First-principles data

Formula; Case; Functional; Remark; Result
pristine (010) facet of β-phase Ga2O3; "surface Ga atom (bonded to 4 O, and to Cl of the adsorbate; 0.3 Å below the adsorbate-free surface's top heavy atom) beside reacted ZrCl4 (split into Cl3Zr (on Ga and O) and Cl (on Ga)), surface coverage 0.73 nm⁻²"; r2SCAN ΔSCF on r2SCAN+rVV10 geometries; "its lab check passed, but had no case like this; the surface is metastable, as it has a lower form; other products may be lower"; "Ga 2p3/2 binding energy shift relative to the substrate peak 0.13 eV; initial-state part of BE(Ga 2p3/2) − BE(substrate Ga 2p3/2) 0.19 eV; Ga 2p3/2 core-level shift from the substrate line (final-state part only) -0.06 eV"
pristine GaN(10-10); "surface Ga atom (bonded to 3 N, and to O of the adsorbate; level with the adsorbate-free surface's top heavy atom) beside intact adsorbed W(CO)6, surface coverage 1.01 nm⁻²"; PBEsol ΔSCF on r2SCAN+rVV10 geometries; "its lab check passed, but had no case like this; at best metastable, as a reacted form is lower"; Ga 2p3/2 binding energy shift relative to the substrate peak 0.40 eV